First-principles data

r2SCAN run on CaVO3F [Pmn21], no spin finished: formation enthalpy = -3.14 eV atom⁻¹